{"formula": "trigonal Nb1 Te4 W1", "sg": "#164", "case": "Bi replacing W, 1 of 6 replaced", "xc": "rVV10", "density of states within about 0.4 eV of the Fermi energy [states/eV per atom]": 0.627}
{"formula": "monoclinic Hf2 N4 Sc1 Zr1", "sg": "#10", "case": "neutral Sc-site vacancy, 32-atom supercell", "xc": "hybrid DFT (HSE06)", "density of states within about 0.4 eV of the Fermi energy [states/eV per atom]": 0.209}
{"formula": "(110) tetragonal Ag2 Al1 Cu1 surface", "sg": "#99", "case": "d_slab = 6.4 Å", "xc": "hybrid DFT (HSE06)", "remark": "doubtful: it includes the strain energy of another functional's geometry", "γ_surf [J/m2]": 1.0}
{"formula": "tetragonal Al1 As1 B4 N4", "sg": "#119", "case": "neutral As-site vacancy, supercell size: 50 atoms, reference: pure elements", "xc": "PET-OMat-S (machine-learned potential)", "E_f [eV]": -4.5}
{"formula": "FePt3Cu2", "sg": "Cmmm", "xc": "hybrid DFT (HSE06)", "remark": "doubtful: it includes the strain energy of another functional's geometry", "formation energy from the elements [eV/atom]": -0.4}
{"formula": "(001) tetragonal Mg1 S3 Y2 surface", "sg": "#139", "case": "d_slab = 8.2 Å", "xc": "r2SCAN+SOC", "density of states within about 0.2 eV of the Fermi energy [states/eV per atom]": 0.530}
{"formula": "α-gallia", "case": "Co replacing Ga, 1 of 16 replaced", "observed": "undoped Ga2O3 (α, corundum, R-3c): band gap = 5.1 eV", "xc": "PBE0", "calculated maximum gap around the Fermi energy [eV]": 5.426, "calculated HOMO-LUMO gap [eV]": 5.426}
{"formula": "(010) monoclinic Cu6 Ni1 Pt1 surface", "sg": "#12", "case": "d_slab = 5.5 Å", "xc": "DFT (r2SCAN)", "E_vac − E_F [eV]": 4.9}
{"formula": "(100) monoclinic Co1 Ta5 surface", "sg": "#12", "case": "d_slab = 19.2 Å", "xc": "hybrid DFT (HSE06)", "calculated E_g [eV]": 0.0}
{"formula": "hexagonal Ga5 Ir1 Zr3", "sg": "#189", "xc": "DFT (PBEsol)", "min. optical phonon freq. at Γ (imag. as negative) [cm⁻¹]": 116.3}
{"formula": "trigonal Br6 Hg1 Rb1 Sc1", "sg": "#149", "xc": "DFT (PBEsol)", "electron effective mass m* [m₀]": 0.63}
{"formula": "tetragonal Ba1 Mn1 Ni1 P2", "sg": "#119", "xc": "MACE-MPA-0 (machine-learned potential)", "bulk modulus K [GPa]": 68}